DFT results

1. MgMo2O5 (Cmcm, no. 63): r²SCAN ΔEf -2.1 eV per atom
2. BiNi2O6Sc (R3, no. 146): r²SCAN ΔEf -1.8 eV per atom
3. Ga5La3O14Zr (P321, no. 150): r²SCAN ΔEf -2.9 eV per atom
4. A15 GaNb3: PBEsol ΔEf -0.2 eV per atom
5. LiMnAsO4 (Pnma): r2SCAN+U ΔEf -2.0 eV per atom
6. Ta (Im-3m): r²SCAN ΔEf 0.0 eV per atom
7. Cu2CrTe3 (C2/m): r²SCAN ΔEf -0.2 eV per atom
8. ScInTe3 (Cmc21): r2SCAN+rVV10 ΔEf -0.9 eV per atom
9. Al2B2Fe3 (Cmmm, no. 65): r²SCAN ΔEf -0.3 eV per atom
10. KAgSe (P4/nmm): r2SCAN+rVV10 ΔEf -0.8 eV per atom
11. Ba2OTe (P4/nmm, no. 129): r²SCAN ΔEf -2.3 eV per atom
12. NNb2O5Y (P2_1/c, no. 14): r²SCAN ΔEf -2.9 eV per atom
13. NiSr6 (Cmcm, no. 63): r²SCAN ΔEf 0.0 eV per atom
14. MgWN2 (P63/mmc): r²SCAN ΔEf -1.1 eV per atom
15. Co2PS3 (P21): r²SCAN ΔEf -0.5 eV per atom
16. L12-ordered AuFe3: r²SCAN ΔEf 0.1 eV per atom
17. KTe3O6F (R-3): r2SCAN+rVV10 ΔEf -1.5 eV per atom
18. InPt5Si (P4/mmm, no. 123): r²SCAN ΔEf -0.6 eV per atom
19. Hg4CdTe5 (P3m1): r2SCAN+rVV10 ΔEf -0.2 eV per atom
20. BaCaSi (Pnma): r²SCAN ΔEf -0.5 eV per atom
21. AlV (Cmmm, no. 65): r²SCAN ΔEf -0.3 eV per atom
22. Ba2Cr2F11Tl (I4/mmm, no. 139): r2SCAN+U ΔEf -3.4 eV per atom
23. AuGaSe2 (Cc, no. 9): r2SCAN+rVV10 ΔEf -0.4 eV per atom
24. ordered Hf0.5Zr1.5Se3 (C2/m, no. 12): r²SCAN ΔEf -1.5 eV per atom
25. C3OsTh3 (Cmcm, no. 63): r²SCAN ΔEf -0.4 eV per atom
26. ordered Cd0.8Zn0.2O (R3m, no. 160): HSE06 ΔEf -1.1 eV per atom
27. C4WZr4 (I4/m, no. 87): r²SCAN ΔEf -0.8 eV per atom
28. Au2I3Br (P-1): r2SCAN+rVV10 ΔEf 0.0 eV per atom
29. CTiZr (C2/m, no. 12): r²SCAN ΔEf -0.7 eV per atom
30. ClISr (Pnma, no. 62): r2SCAN+rVV10 ΔEf -2.4 eV per atom
31. Bi2In2Te5 (P-3m1, no. 164): HSEsol ΔEf -0.2 eV per atom
32. InO6V2 (C2/m, no. 12): HSE06 ΔEf -2.2 eV per atom